hexagonal CrV5 [P63/mmc, #194] by HSE12s -> calculated band gap 0.00 eV
monoclinic Fe10Si [C2/m, #12] by DFT-r2SCAN -> E_f -0.10 eV/atom
rhombohedral ordered In0.25Al0.75P0.75Sb0.25 [R3m, #160], Si atom occupying an Al lattice site (Si_{Al}) (next to 4 P), 1 in 12 by rVV10 -> ΔE_sub 1.90 eV
D019 PtCo3(0001) surface [P63/mmc, #194], 4.1 Å film by DFT-HSE06 -> calculated band gap 0.00 eV
hexagonal CuAuY2Si2(11-20) surface [P-6m2, #187], 4.2 Å film by r²SCAN+SOC (remark: doubtful: it includes the strain energy of another functional's geometry) -> surface energy per unit area 1.48 J m-2
CoAgAl2 [P-3m1], (11-20) surface, 8.5 Å film by EAM (force field) -> surface energy per unit area 1.24 J m-2
Ti3Ta2NbRu6 [Fmm2], Hf substituting for Ti (site 3 of 3), 1 in 6 by DFT-HSE06 -> electronic DOS in a window of about ±0.4 eV centered on the Fermi energy 0.702 states/eV per atom
ScBr3, Te substituting for Br in a sheet, 1 in 24 by DFT-HSE06 -> ionization potential 7.03 eV
orthorhombic Ti2Hf2N [Cmmm, #65] by DFT-r2SCAN (remark: doubtful: the cell and its end members may not have kept one structure) -> ΔE_mix vs. Cmmm Ti4N and Cmmm Hf4N 13.94 meV per atom
orthorhombic Ag2Cs3Cl3Br2 [Fmmm, #69], Te atom occupying a Cl lattice site (Te_{Cl}) (next to 6 Cs), 1 in 9 by DFT-r2SCAN -> ΔE_sub 3.27 eV
MgTi2C [R3m], N substituting for C, 1 in 7 by DFT-r2SCAN -> ΔE_sub -1.99 eV
tetragonal AuNb3(110) surface [P4/mmm, #123], 7.1 Å film by DFT-HSE06 -> E_vac − EF 4.43 eV
cubic Co6NbTi [Fm-3m, #225], neutral Nb monovacancy (V_{Nb}), 32-atom cell by DFT-PBEsol -> electronic DOS in a window of about ±0.4 eV centered on the Fermi energy 1.228 states/eV per atom, spin polarization near the Fermi level -44.98 %, net spin magnetisation per cell 21.15 Bohr magnetons, max. atomic spin moment ms 1.224 Bohr magnetons
NbWTi4Si2C8 [Pm] by DFT-r2SCAN -> mass density 5.162 g/cc, mean nearest-neighbor separation 1.961 angstrom, a 5.790 angstrom, cell parameter along the b axis 3.256 angstrom, unit cell dimension c 10.59 angstrom, lattice parameter β (conventional cell) 91.31 degrees
B20 AlPt, Sb atom occupying a Pt lattice site (Sb_{Pt}), 1 in 16 by HISS -> electronic DOS in a window of about ±0.4 eV centered on the Fermi energy 0.186 states/eV per atom
Sc2S3 [C2/c] by DFT-HSE06 -> calculated largest Eg near the Fermi energy 1.941 eV, calculated ε(lowest unoccupied) − ε(highest occupied) 1.941 eV [experimental value: Sc2S3 (Fddd): band gap = 2.8 eV]